Computed values

HSE06 gives rhombohedral BiCuO<sub>2</sub> (R-3m, #166) an elastic Debye temperature of 238.1 K. r²SCAN gives monoclinic MoPdS<sub>4</sub> (P2<sub>1</sub>/c, #14) an elastic Debye temperature of 435.9 K.